crystal, space group, system, theory, median MFP of heat-carrying phonons [nm], κ-weighted median phonon speed [km s⁻¹], median τ of heat-carrying phonons [ps]
W₃MoTe₂Se₆, P6̄m2, calculated at 600 K, r2SCAN+rVV10, 62, 2.5, 24
SnGe₃, P4̄m2, calculated at 600 K, r²SCAN, 100, 2.4, 45
CoTeO₄, P2₁/c, calculated at 300 K, r2SCAN+U, 48, 3.6, 13
ZrCl₃ (zirconium trichloride), C2/m, calculated at 300 K, r2SCAN+rVV10, 23, 2.1, 9.5
ilmenite-type ZnMnO₃, -, calculated at 600 K, r2SCAN+U, 20, 3.9, 4.3
KSnSb, P6₃mc, calculated at 300 K, r2SCAN+rVV10, 33, 1.6, 21
Ca3TeO6, P21/c, at 600 K, r²SCAN, 10, 3.5, 2.3
Ca2MnN3, C2/c, at 600 K, r²SCAN, 1.8, 2.8, 0.66